Ge4SSeTe2, sheet, +2% biaxial strain in its plane by rev-vdW-DF2 -> m_h* (harmonic average over directions) 0.277 m0, strain-induced change in total energy 5.689 meV per atom, average in-plane stress (tensile positive) 2.072 N/m
gallium(II) telluride, two-dimensional crystal by SCAN -> m_h* (harmonic average over directions) 1.827 m0
Na2TaO3 (C2/m) by r2SCAN -> m_h* (harmonic average over directions) 1.826 m0
wurtzite ZnSe (P63mc), at 2 GPa by PBEsol -> m_h* (harmonic average over directions) 0.276 m0; vs experiment: ZnSe (F-43m) at ambient pressure: hole mass 0.6 m_e (density-of-states)
bronze-phase titania, -1% uniaxial strain along [010] by GFN1-xTB (tight binding) (remark: doubtful) -> m_h* (harmonic average over directions) 3.242 m0; vs experiment: unstrained TiO2 (anatase, I41/amd): hole mass 0.8 m_e
scheelite SrWO4 (I41/a), -4.5% biaxial strain in the (001) plane by PBEsol -> m_h* (harmonic average over directions) 2.116 m0, strain-induced change in total energy 31.95 meV per atom, avg. in-plane stress (+ = tension) -8.125 GPa
BAlAsN (P3m1) by r2SCAN -> m_h* (harmonic average over directions) 0.304 m0
aluminium niobate (#115) by PBEsol (remark: doubtful) -> m_h* (harmonic average over directions) 1.061 m0
ordered Hf₀.₇₅Zr₀.₂₅O₂ (#1), +1.5% biaxial strain in the (001) plane, other dimensions held by PBE -> m_h* (harmonic average over directions) 1.836 m0, strain-induced change in total energy 7.557 meV per atom, avg. in-plane stress (+ = tension) 7.378 GPa
KLiO₆Ta₂ (#146) by PBEsol (remark: doubtful) -> m_h* (harmonic average over directions) 1.943 m0
Mo2Se3Te (P3m1), +1% biaxial strain in the (0001) plane by r2SCAN -> m_h* (harmonic average over directions) 0.965 m0
Be₂F₆Zn (#21), +0.8% biaxial strain in the (001) plane by r2SCAN -> m_h* (harmonic average over directions) 3.897 m0, strain-induced change in total energy 0.108 meV per atom, avg. in-plane stress (+ = tension) 0.329 GPa
YSc4GaN6 (Cm) by AM05 -> m_h* (harmonic average over directions) 0.635 m0
ordered AlSe₀.₂₅S₀.₇₅ (#156) by revPBE+D3(BJ) -> m_h* (harmonic average over directions) 0.515 m0
clinopyroxene CaFeO₆Si₂, -1% biaxial strain in the (100) plane by PBEsol (remark: doubtful: the gap is so narrow that the bands may be inverted) -> m_h* (harmonic average over directions) 2.773 m0
Mg₂S₃SeZn₂ (#156) by revPBE -> m_h* (harmonic average over directions) 0.446 m0
ordered Sc₀.₅Al₀.₅N (#166), +1% biaxial strain in the (0001) plane by LDA -> m_h* (harmonic average over directions) 0.445 m0, strain-induced change in total energy 3.301 meV per atom, avg. in-plane stress (+ = tension) 5.694 GPa
Ag₂As₂CdHgS₆ (#1) by r2SCAN -> m_h* (harmonic average over directions) 1.074 m0
K₄P₂Zn (#20), +4.5% biaxial strain in the (001) plane by LDA (remark: doubtful) -> m_h* (harmonic average over directions) 1.426 m0
Zn4SSe2Te (P3m1), +2.4% biaxial strain in the (0001) plane, other dimensions held by r2SCAN -> m_h* (harmonic average over directions) 0.321 m0, strain-induced change in total energy 11.21 meV per atom, avg. in-plane stress (+ = tension) 3.124 GPa
zinc indium selenide (#40) by r2SCAN -> m_h* (harmonic average over directions) 0.332 m0
carbon dioxide (#154) by GLLB-SC (remark: doubtful) -> m_h* (harmonic average over directions) 1.869 m0
cesium strontium iodide (#1) by PBE (remark: doubtful) -> m_h* (harmonic average over directions) 1.562 m0
scheelite-type NaO4I (I41/a), -3% biaxial strain in the (001) plane by optB88-vdW (remark: doubtful) -> m_h* (harmonic average over directions) 4.712 m0
GaO₃Y (#161) by PBE+U -> m_h* (harmonic average over directions) 2.829 m0
ordered Ge₀.₁₂₅Si₀.₈₇₅C (#156), +2% uniaxial strain along [0001], other dimensions held by GFN1-xTB (tight binding) -> m_h* (harmonic average over directions) 0.956 m0, strain-induced change in total energy 6.061 meV per atom, σ (uniaxial, tension positive) 8.383 GPa
Ga₄S₂SeTe (#156) by r2SCAN+D4 -> m_h* (harmonic average over directions) 0.267 m0
ordered Cd₀.₅Zn₀.₅Cl₂, two-dimensional crystal, +2.4% biaxial strain in its plane by LDA (remark: doubtful) -> m_h* (harmonic average over directions) 1.161 m0
LiNaNbO₆Ta (#146), +0.5% uniaxial strain along [1-100] by PBE (remark: doubtful) -> m_h* (harmonic average over directions) 3.342 m0
AlN₃Sc₂ (#12) by PBEsol -> m_h* (harmonic average over directions) 0.394 m0
PtS₄Sn (#164) by LDA -> m_h* (harmonic average over directions) 1.361 m0
w-boron nitride, +3% uniaxial strain along [0001] by PBEsol -> m_h* (harmonic average over directions) 0.680 m0